formula	symmetry	case	theory	remark	result
H-transfer step CH3OH(ad) + hfac(ad) → CH3O(ad) + hfacH(ad) on the (211) facet of Rh	-	Hhfac: hexafluoroacetylacetone (enol), hfac: hexafluoroacetylacetonate	rev-vdW-DF2	-	O-H distance in the transition state (breaking bond) 1.27 Å; O-H distance in the transition state (forming bond) 1.18 Å; magnitude of the transition state's imaginary frequency (rigid slab) 751 cm-1; net Bader charge on the adsorbate in the transition state -0.95 e; zero-point correction to the forward barrier -0.09 eV
perovskite-type SrTiO3 in which zirconium replaces 6 of the titanium atoms in 8 formula units	-	one quasi-random cell, stress-free, space group P21	r2SCAN+rVV10	not checked against measurements	share of O in the valence band edge 0.96; share of Ti in the conduction band edge 0.72; share of Zr in the conduction band edge 0.16; share of O in the conduction band edge 0.08
CH3C(CH)OH(ads) → CH2C(CH)OH(ads) + H(ads) on the Ru(10-15) surface	-	-	harmonic transition-state theory on rev-vdW-DF2	this method missed its lab check on barriers	log10 of the forward rate constant in s⁻¹ (200 °C) 9.1; log10 of the forward rate constant in s⁻¹ (300 °C) 9.8; log10 of the forward rate constant in s⁻¹ (400 °C) 10.2; log10 of the backward rate constant in s⁻¹ (300 °C, per site at unit coverages) 6.0
the gas-phase dissociative ionization e⁻ + Be(OH) → Be⁺ + OH + 2 e⁻	-	-	PBE0-D3(BJ)//ωB97X-D3(BJ)	not checked against measurements	thermochemical threshold energy at 0 K 13.64 eV
amorphous multicomponent oxide with In, Ga and Zn cations in a mole ratio of 3:1:2	-	In atom (bonded to 5 O at 2.05 to 2.45 Å), defect-free, quenched sample 7	LAK on r2SCAN geometries	such values missed their lab check, which had only other elements; a learned potential made the glass	quadrupole coupling C_Q of ¹¹⁵In -317 MHz
initially bare Si(100), with buckled dimers (p(2×2)), after adsorbing 5.1 H per nm²	-	removal of one surface atom as SiH4(g), 1.18 nm² cell	rev-vdW-DF2//r2SCAN+rVV10	not checked against measurements; an upper bound	removal energy (at the easiest site found, with any ligands taken from the surface) 5.17 eV
NH⁻ formation by electron attachment to gas-phase NH2 with loss of a neutral hydrogen atom	-	-	ωB97M-V//ωB97X-D3(BJ)	not checked against measurements	thermochemical threshold energy at 0 K 3.65 eV
reaction Al(C2H5)(acac)* → Al(C2H5)* + acac* on Al-terminated θ-CuAl2(001)	-	acac: acetylacetonate	optB88-vdW//rev-vdW-DF2	the same calculation in rev-vdW-DF2 missed its lab check; DFT didn't follow the whole path	activation barrier from the adsorbed reactant 0.87 eV
amorphous multicomponent oxide with In, Ga and Zn cations in a mole ratio of 5:1:6	-	Zn atom (bonded to 4 O at 1.90 to 2.04 Å) (the higher in coupling of 2 such), defect-free, quenched sample 4	r2SCAN	such values missed their lab check; a learned potential made the glass	quadrupole coupling C_Q of ⁶⁷Zn 23.0 MHz; field-gradient asymmetry η 0.43
wurtzite-type GaN	-	(0001) film at 0% biaxial strain, single domain	r2SCAN	not checked against measurements	elastic constant C11 362 GPa; elastic constant C12 132 GPa; elastic constant C13 95 GPa; elastic constant C33 399 GPa; elastic constant C44 98 GPa
bare TiN(100) slab	-	ethanol adsorbed, 1.16 nm² cell	optB88-vdW//r2SCAN+rVV10	not checked against measurements	molecular adsorption energy (negative if bound) -0.86 eV
wurtzite aluminum nitride	P63mc	Al-site Re, neutral, 1e20 defects/cm³, 300 K, relaxation-time approximation	r2SCAN + T-matrix and Boltzmann transport	this method missed its lab check	phonon frequency (below which 50% of the heat is carried) 7.1 THz; phonon mean free path (below which 50% of the heat is carried) 40 nm
Si-H cleavage reaction between the OH⁻ anion and the native oxide layer on Si in aqueous media (cluster model: Si(OSiH3)(SiH3)2-H)	-	3 further explicit waters, etchant at 1 mol/L, associative path	DLPNO-CCSD(T)/CBS//B3LYP-D4 plus ωB97M-V/SMD solvation	this method missed its lab check; the change with temperature is unreliable; rough, as its top isn't a saddle	log10 of the Eyring rate per bond in s⁻¹ (80 °C, 1 mol/L of etchant) 4.1
cobalt disilicide	Fm-3m	free-standing [110] nanowire (d = 0.62 nm), 9 atoms per repeat, as Co3Si6, 300 K, current along the wire	r2SCAN	not checked against measurements; magnetic here, unlike the bulk, perhaps spuriously; functionals differ widely on its moments; another spin state competes; the k-mesh may miscount a channel	ballistic conductance 3.07 G₀; ballistic conductance per cross-sectional area 0.793 ×10¹⁵ S/m²; ratio to the bulk's ballistic conductance per area 0.993; ratio to the bulk's conductivity (at the same constant relaxation time) 0.701; share of the ballistic conductance in the majority spin channel 68 %
gaseous Rh(hfac)(CO)	-	name: carbonyl(hexafluoroacetylacetonato)rhodium	binary-encounter-Bethe (BEB) theory on Hartree-Fock orbitals with an ωB97M-V threshold	not checked against measurements; Hartree-Fock's electronic state may differ from DFT's	total electron-impact ionization cross section at 10 eV 0.350 Å²; total electron-impact ionization cross section at 12 eV 0.922 Å²; total electron-impact ionization cross section at 15 eV 2.13 Å²; total electron-impact ionization cross section at 20 eV 4.73 Å²; total electron-impact ionization cross section at 30 eV 11.3 Å²; total electron-impact ionization cross section at 50 eV 18.7 Å²
a-InGaZnO4 (cooling rate 3 K/ps)	-	In atom (bonded to 5 O; 3.08 Å from the defect) at an O vacancy (charge +2; the missing O was bonded to 1 In, 2 Ga and 1 Zn; nearest metals In at 2.2 Å, Zn at 2.4 Å, Ga at 2.5 Å, Ga at 2.8 Å and In at 3.1 Å)	r2SCAN	such values missed their lab check, which had only other elements; a learned potential made the glass	quadrupole coupling C_Q of ¹¹⁵In -173 MHz; field-gradient asymmetry η 0.38
monoclinic (P21/c) ZrO2 with Ga on 3.12% of the cation sites, Sc on 3.12% of the cation sites and compensating vacancies on 1.56% of the O sites	-	stress-free, one quasi-random Zr30GaScO63 cell	r2SCAN+rVV10	not checked against measurements	theoretical band gap (counting any defect levels) 4.05 eV
B-tantalum pentoxide	-	Pd interstitial	HSE06	a lower state may be missing; less sure for a partly filled d or f shell; the host's gap is unsure; this method missed its lab check	transition level above valence band (+1/0) 3.01 eV; transition level below conduction band (+1/0) 1.75 eV
formation of Si(OH)(NH2)2(ONH2) and SiH3(NH2) from NH2OH and Si(OH)(NH2)2(NHSiH3) in aqueous solution	-	undissociated molecules at 1 mol/L in pure water, no explicit solvent	ωB97M-V/C-PCM//B3LYP-D4	checked against only a few measurements	Gibbs energy of reaction at 25 °C -26.3 kJ/mol
product-side complex on the gas-phase ligand-exchange pathway from NiCl2 + AlH3 to NiHCl + AlH2Cl	-	triplet	ωB97X-D3(BJ)	-	Ni-Cl distance (bond that the reaction breaks) 2.49 Å; Ni-Cl Mayer bond order (bond that the reaction breaks) 0.34; Al-H distance (bond that the reaction breaks) 3.73 Å; Al-H Mayer bond order (bond that the reaction breaks) 0.00; Ni-H distance (bond that the reaction forms) 1.51 Å; Ni-H Mayer bond order (bond that the reaction forms) 1.00
transfer of one CH3CH(CH2)CH3 ligand from adsorbed Rh(CH3CH(CH2)CH3)F2 onto the Al/Rh-terminated RhAl(110) surface to leave adsorbed RhF2	-	-	harmonic transition-state theory on optB88-vdW//rev-vdW-DF2	the same calculation in rev-vdW-DF2 missed its lab check on barriers; no saddle, as the path falls straight to the products	log10 of the forward rate constant in s⁻¹ (200 °C) 2.2; log10 of the forward rate constant in s⁻¹ (300 °C) 4.0; log10 of the forward rate constant in s⁻¹ (400 °C) 5.2; log10 of the backward rate constant in s⁻¹ (300 °C, per site at unit coverages) 7.0
ordered Hf0.5Zr0.5O2	Cmmm	O-site S, on the 4j site with 2 Hf + 1 Zr neighbours at a mean 2.10 Å	G0W0@r2SCAN + r2SCAN relaxation energies	the host's gap may be too narrow; not converged with the cell's size; not checked against measurements	transition level above valence band (+4/0) 1.97 eV
VOCl3 + SiH4 → VO(SiH3)Cl2 + HCl (silylation, gas phase)	-	-	transition-state theory with Eckart tunneling on CCSD(T)//ωB97X-D3(BJ)	not checked against measurements; its basis overbinds saddles with such heavy atoms, so the barrier is probably too low	log10 of the rate constant in cm³ molecule⁻¹ s⁻¹ (100 °C, high-pressure limit) -34.7; log10 of the rate constant in cm³ molecule⁻¹ s⁻¹ (200 °C, high-pressure limit) -30.0; log10 of the rate constant in cm³ molecule⁻¹ s⁻¹ (300 °C, high-pressure limit) -26.9; log10 of the rate constant in cm³ molecule⁻¹ s⁻¹ (400 °C, high-pressure limit) -24.7
gas-phase dissociation VO(OiPr)3 → V(OiPr)3 + O	-	-	ωB97M-V//ωB97X-D3(BJ)	not checked against measurements	bond dissociation energy at 0 K 5.83 eV